Q: What does GGA-PBE give for MnFeGa2F10 (space group C2/m)?
A: The Voigt–Reuss–Hill shear modulus is 33.29 GPa, the Hill-averaged Young's modulus is 88.67 GPa and the maximum site-projected spin moment is 4.066 Bohr magnetons.

Task: estimate the PET-OMat-S (machine-learned potential) result for NaLiAg₂Te₂ (space group P3̄m1).
Answer: formation enthalpy -0.55 eV/atom

Task: estimate the LDA (VWN) result for Pb₂TiReO₆ (space group Fm3̄m) (remark: doubtful).
Answer: density of electronic states g(E) within roughly 0.2 eV on either side of the Fermi level 0.429 states/eV per atom

Q: What does PET-MAD-S 1.6+D3(BJ) (machine-learned potential) give for CsYF₄ (space group R3̄m) (remark: without LO-TO splitting)?
A: The maximum zone-center phonon frequency (no LO-TO splitting) is 472 cm⁻¹.

Q: What does GGA-PBE give for Mg₂ZrGeO₆ (space group R3)?
A: The density ρ is 4.702 g/cm^3, the mean NN distance is 1.979 angstrom, the unit-cell parameter a is 5.200 angstrom, the unit-cell parameter c is 13.95 angstrom and the Zr-site bond length averaged over the 6 nearest neighbours is 2.118 angstrom.

Q: What does r²SCAN give for TaNb2N3 (space group P-3m1)?
A: The mean atomic volume is 10.7 Å3/atom.

Q: What does LAK give for InGaAl₃Sb₅ (space group Imm2)?
A: The calculated band-gap energy is 1.18 eV.

Task: estimate the GFN1-xTB (tight binding) result for TaSi₃C₂Ge₂ (space group P3m1) (under an applied pressure of 6 GPa).
Answer: mean atomic volume 14.3 Å3/atom

Task: estimate the GGA-PBEsol result for GdY₂N₃ (space group P3̄m1).
Answer: unit-cell parameter a 3.449 angstrom, unit-cell parameter c 8.452 angstrom, density ρ 7.190 g/cm^3 and mean NN distance 2.436 angstrom

Task: estimate the GGA-PBE result for K₅AgS₃ (space group P6̄2m).
Answer: formation enthalpy -0.83 eV/atom

Task: estimate the r²SCAN result for Ba₂ScNbO₆ (space group P4/mmm) (+1% [110] uniaxial strain).
Answer: mean atomic volume 14.1 Å3/atom

Q: What does MACE-MPA-0 (machine-learned potential) give for ScIn₂AlO₆ (space group R3)?
A: The Voigt–Reuss–Hill shear modulus is 78.35 GPa, the Hill-averaged Young's modulus is 203.3 GPa, the C11 is 300.3 GPa, the C12 is 136.0 GPa, the C13 is 100.6 GPa and the C33 is 247.1 GPa.

Task: estimate the LAK result for NbNiSi (space group F4̄3m).
Answer: density of electronic states g(E) within roughly 0.2 eV on either side of the Fermi level 0.872 states/eV per atom and avg. Fermi velocity v_F 3.190 10⁵ m/s

Q: What does PET-OMat-S (machine-learned potential) give for HfZrTiN₃ (space group P3m1)?
A: The min. optical phonon freq. at Γ (imag. as negative) is 117.9 cm⁻¹.

Q: What does GW (G0W0@PBE) give for rutile (TiO₂)?
A: The calculated minimum direct band gap is 3.198 eV.
Experimentally, TiO2 (P42/mnm) has a smallest direct gap of 3.2 eV (rutile).

Task: estimate the r²SCAN result for Hf₃Nb₂N₅ (space group R3̄m) (under an applied pressure of 6 GPa).
Answer: volumetric change -1.902 %

Q: What does GGA-PBEsol give for BaSrZr₂O₆ (space group Pmm2)?
A: The m_e* is 0.57 m_0.

Q: What does DFT-LDA give for Y₂Sc₄InN₇ (space group Cm)?
A: The mean atomic volume is 12.0 Å3/atom.

Task: estimate the GGA-PBE result for HgIn₂As₂Br₂ (space group C2) (+3.38% shear deformation between [001] and [010]).
Answer: E_strain 0.971 meV/atom and stress in shear 0.265 GPa

Q: What does GGA-PBE give for In2GaSb3 (space group Cm) (remark: doubtful)?
A: The Debye temperature Θ_D from the average sound velocity is 201.8 K.

Q: What does GGA-PBE give for VNbCB (space group R3m) (same cell size and shape as VNbCN)?
A: The mean NN distance is 2.124 angstrom and the B-site bond length averaged over the 6 nearest neighbours is 2.182 angstrom.

Task: estimate the GGA-PBEsol result for rhombohedral Al4C3 (space group R-3m).
Answer: formation enthalpy -0.10 eV/atom
As measured, Al4C3 (R-3m) has a formation enthalpy of -215.5 kJ/mol (298 K).

Task: estimate the PBE+D3(BJ) result for Al₂SeS (space group P6̄m2) ((0001) plane strained biaxially by +1.5%) (remark: doubtful: the result may have an error that comes from the set-up or the analysis).
Answer: m_e* 0.75 m_0

Task: estimate the PBE+SOC result for WC-type TaC.
Answer: density of electronic states g(E) within roughly 0.2 eV on either side of the Fermi level 0.765 states/eV per atom and avg. Fermi velocity v_F 3.821 10⁵ m/s